Computed values

- hydroxyl-covered (0001) face of hexagonal La2O3 with an areal density of 10.0 OH nm⁻², reaction O-Ta(NtBu)(NEt2)2* + H2O → O-Ta(NtBu)(NEt2)(OH)* + HNEt2 (co-reactant's ligand exchange; following O-H* + Ta(NtBu)(NEt2)3 → O-Ta(NtBu)(NEt2)2* + HNEt2; the grafted Ta is bonded to one O and one OH of the surface), 1.20 nm² cell: RPBE//r2SCAN+rVV10 (remark: r2SCAN+rVV10 missed its lab check on barriers; the barrier may be largely the molecule's release from another site) activation barrier (from the adsorbed state) 0.46 eV, transition-state energy (relative to the separated reactants) 0.25 eV, reverse barrier (from the adsorbed products) 0.39 eV, overall barrier (largest rise from any state to a later one, desorption included) 0.46 eV
- MgO, Ti substitutional on Mg, net spin 1 μB at charge +1 and 2 μB at charge 0: HISS (remark: such values missed their lab check) relaxation energy (charge +1, from the geometry of charge 0) 1.39 eV, Huang Rhys factor (charge +1, from the geometry of charge 0) 17, effective phonon energy (charge +1, along the +1/0 configuration coordinate) 79 meV, relaxation energy (charge 0, from the geometry of charge +1) 1.40 eV, Huang Rhys factor (charge 0, from the geometry of charge +1) 17, effective phonon energy (charge 0, along the +1/0 configuration coordinate) 78 meV
- gaseous CrOBr2, name: dibromooxochromium: binary-encounter-Bethe (BEB) theory on G0W0 levels//ωB97X-D3(BJ) (remark: not checked against measurements) total electron-impact ionization cross section at 12 eV 0.384 Å², total electron-impact ionization cross section at 15 eV 2.27 Å², total electron-impact ionization cross section at 20 eV 5.36 Å², total electron-impact ionization cross section at 30 eV 9.22 Å², total electron-impact ionization cross section at 50 eV 12.2 Å², total electron-impact ionization cross section at 70 eV 12.8 Å²
- H atom transfer from adsorbed CH3CHCH3 to the Al-terminated Ni2Al3(10-11) surface, leaving CH3CCH3*: optB88-vdW//rev-vdW-DF2 (remark: not checked against measurements) reaction energy (each species adsorbed separately) 0.09 eV
- a-In-Ga-O (cation ratio In:Ga = 2:1), In atom (bonded to 4 O; to 5 O without the defect; 2.75 Å from the defect) at two interstitial H from a split H2 (charge 0; as one H on metal and a hydroxyl; the metals nearest to either H are In at 1.8 Å, Ga at 2.6 Å, In at 2.7 Å, In at 2.7 Å and In at 2.8 Å): LAK on r2SCAN geometries (remark: such values missed their lab check, which had only other elements; a learned potential made the glass) quadrupole coupling C_Q of ¹¹⁵In -294 MHz
- In-Ga-Zn oxide (amorphous, 1:2:1 metal atomic ratio), O atom (bonded to 1 In, 1 Ga and 1 Zn; 2.90 Å from the defect) at an O vacancy with one H 3.9 Å away (charge -1; as H on metal; the missing O was bonded to 2 Ga and 1 Zn; the metals nearest to the vacant site are Ga at 1.3 Å, Ga at 2.1 Å, In at 2.1 Å, Ga at 3.3 Å and Ga at 3.4 Å): r²SCAN (remark: not checked against measurements; a learned potential made the glass; metals trap two of the electrons, and in HSE06 such forms are almost never as stable as charge +1; without the cell's charged background, about 0.2 eV higher per unit of positive charge; with the core hole its sign may differ) initial-state O 1s binding-energy shift (relative to its element's mean in the defect-free film) 0.21 eV, initial-state O 1s binding-energy shift (relative to the same atom without the defect) -0.15 eV
- gas-phase ligand exchange between AlH(CH3)2 and SiH(CH3)3 to form AlH2(CH3) and Si(CH3)4: transition-state theory with Eckart tunneling on PW6B95-D3(BJ)//ωB97X-D3(BJ) (remark: not checked against measurements) log10 of the rate constant in cm³ molecule⁻¹ s⁻¹ (100 °C, high-pressure limit) -27.4, log10 of the rate constant in cm³ molecule⁻¹ s⁻¹ (200 °C, high-pressure limit) -24.8, log10 of the rate constant in cm³ molecule⁻¹ s⁻¹ (300 °C, high-pressure limit) -23.1, log10 of the rate constant in cm³ molecule⁻¹ s⁻¹ (400 °C, high-pressure limit) -21.8
- the reaction SiH3CH3* → SiH2CH3* + H* on Ru/Si-terminated CsCl-type RuSi(110) precovered with 14.4 Si per nm², 0.97 nm² cell: harmonic transition-state theory on optB88-vdW//rev-vdW-DF2 (remark: the same calculation in rev-vdW-DF2 missed its lab check on clean surfaces' barriers; the surface itself rearranges) log10 of the backward rate constant in s⁻¹ (300 °C, per site at unit coverages) 1.1
- Si(100)-(2×1), with one NH2 and one H on each dimer, and every NH2 on the same side of the row, band of the symmetric Si-N stretch of NH bonded to two Si (mixed with the rock of CH3 bonded to Si; Si-C stretch of CH3 bonded to Si; one mode per cell) at the reacting site after the step N-H* + SiMe3(NMe2) → N-SiMe3* + HNMe2, 1.2 nm² cell: rev-vdW-DF2 (remark: not checked against measurements; the product may have lower forms) infrared intensity (per cell, field normal to the surface) 0.0 km/mol
- In-Ga-Zn oxide (amorphous, 1:1:4 metal atomic ratio), Zn atom (bonded to 4 O; to 5 O without the defect; 2.70 Å from the defect) at interstitial H (charge -1; as a hydroxyl; nearest metals Zn at 2.3 Å, Zn at 2.7 Å, Zn at 2.7 Å, Ga at 2.8 Å and In at 2.8 Å): HSE06 on r2SCAN geometries (remark: such values missed their lab check; a learned potential made the glass; metals trap two of the electrons, and in HSE06 such forms are almost never as stable as charge +1; includes a lasting rearrangement of the glass) quadrupole coupling C_Q of ⁶⁷Zn 24.6 MHz
- GaN(0001) carrying 0.75 F per outermost Ga atom, with 1.0 N/nm² each replaced by 3 F, reaction N(surface) + 3/2 F2(g) → 3 F(surface) + 1/2 N2(g), 1.05 nm² cell: rev-vdW-DF2//r2SCAN+rVV10 (remark: not checked against measurements; a rebuilt layer, which a real surface needn't reach; the polar slab has an unscreened field) mean reaction energy (from zero up to this coverage) -9.97 eV
- zinc-blende GeSi in F-43m, Cu substitutional on Si, an ordered alloy, net spin 1 μB at charge -2 and 0 μB at charge -3: HISS (remark: from an extrapolated curve; such barriers missed their lab check, and real ones can be far lower) classical capture barrier from the configuration-coordinate curves (hole capture at charge -3) 2.14 eV
- In-Ga-Zn oxide (amorphous, 5:1:6 metal atomic ratio), H atom (neighbours Zn at 1.66 Å (which has 3 O), Zn at 1.74 Å (3 O); nearest O at 2.64 and 2.93 Å) at an O vacancy holding two H (charge +2; as one H on metal and a hydroxyl; the missing O was bonded to 1 In and 2 Zn; nearest metals Zn at 1.9 Å, Zn at 2.0 Å, In at 2.2 Å, Zn at 2.7 Å and Zn at 3.1 Å): HSE06 on r2SCAN geometries (remark: such values missed their lab check, which had only other elements; a learned potential made the glass) quadrupole coupling C_Q of ²H 0.070 MHz, field-gradient asymmetry η 0.30
- In-Ga-Zn oxide (amorphous, 4:1:1 metal atomic ratio), O atom (bonded to 5 In at 2.19 to 2.41 Å), defect-free, quenched sample 6: LAK on r2SCAN geometries (remark: such values missed their lab check; a learned potential made the glass) quadrupole coupling C_Q of ¹⁷O 2.21 MHz
- a Ga vacancy with added H near the interface of amorphous SiO2 on β-Ga2O3(-201), 2.5 Å into the β-Ga2O3 from interface 1: HISS (remark: one site in one model; includes a wider rearrangement of the stack; the same calculation in HSE06 missed its lab check) transition level above valence band of β-Ga2O3 (+2/+1) 1.93 eV, transition level above valence band of β-Ga2O3 (+1/0) 1.99 eV, transition level above valence band of β-Ga2O3 (0/-2) 2.94 eV
- monoclinic ZrO2 in P21/c, In on Zr's site, charge +1, spin 1, about C1 symmetry, nucleus: Zr with 7 O at 2.08 to 2.21 Å, 3.75 Å from the atom with the most spin: DD-PBE0 on HSE06 geometries (remark: a lower, rearranged state exists) quadrupole coupling eQVzz/h of ⁹¹Zr -34.6 MHz, net spin on the atom (in its Voronoi cell) -0.019 electrons